{"formula": "Y3InN2", "sg": "P63/mmc, hexagonal", "case": "element: In, at: M", "xc": "r2SCAN, harmonic", "root-mean-square displacement of In along one axis at 0 K by r2SCAN [Å]": 0.0452, "root-mean-square displacement of In along one axis at 298 K by r2SCAN [Å]": 0.116}